According to r²SCAN+rVV10, InTaS3I (Pmmn, No. 59) (remark: the magnetic order is undecided) has a largest atom-resolved magnetic moment of 0.19 μB, a saturation magnetization of 0.00 T and a magnitude of the spin polarisation P at the Fermi energy of 0.0 %.
At the HSE level, K4PdSe5 (Pmma, No. 51) shows a calculated bandgap of 1.38 eV.
At the r²SCAN+rVV10 level, Ba2CuO2Br2 (P2_1/m, No. 11) shows a mass density of 5.32 g/cm3, an E_hull (compound itself excluded from the hull) of 55 meV per atom and an atomisation energy per atom of 4.61 eV atom⁻¹.
At the r²SCAN level, K5BiO5 (C2/m, No. 12) shows a magnetic moment per atom of 0.00 μ_B/atom.
According to r²SCAN, MoMnB2 (Pmc2_1, No. 26) has a magnetic moment per atom of 0.66 μ_B/atom.
At the r²SCAN level, TiMnB4 (P6/mmm, No. 191) shows a mass density of 4.96 g/cm3, an E_hull (compound itself excluded from the hull) of 2 meV per atom, an atomisation energy per atom of 6.17 eV atom⁻¹ and a total density of states (TDOS) at EF of 0.13 per eV per atom.
According to a study of an altermagnet's splitting in HSE06 (with r²SCAN's k-mesh correction), MnGeP2 (I-42d, No. 122) has a mean AM spin splitting at the HSE06 level of 0.048 eV.
According to r²SCAN, TiCu2H (P4/nmm) has a volume of 10.5 Å³ per atom.
According to r²SCAN, KMn3O6 (Ama2, No. 40) has a ΔHf of -2.07 eV atom⁻¹.
According to GGA-PBEsol, Pm2O3 (C2/m, No. 12) (remark: 4f moments left out) has a magnetic moment per atom of 0.00 μ_B/atom.
At the r²SCAN+U level, NaVMoO6 (Cm, No. 8) shows a volume of 12.9 Å³ per atom.
According to r²SCAN, Zr3ZnN (Cmcm) has a volume of 17.1 Å³ per atom.